HfZrO4 (Pc), Sr on Hf's site next to Y on Zr's site, polar orthorhombic phase, Hf and Zr in alternate (001) planes, charge -1, atom: Y with 8 O at 2.11 to 3.06 Å, part of the defect by r2SCAN meta-GGA -> ground-state q$_{Bader}$(Y) 2.22 e
Y on Ta's site in amorphous Ta50Si20N30, mean over sites by r2SCAN meta-GGA (remark: a learned potential made the glass) -> Q$_B$(Y) 1.57 e, Bader atomic volume of Y 13.2 Å³, Y magnetic moment 0 μB, distance between Y and the closest atom 2.28 Å